First-principles data

Calculations on C3OZr4 (No. 221) with phonons alone in PBEsol, at 300 K yield a 300 K mean free path of conduction electrons of 8.0 nm.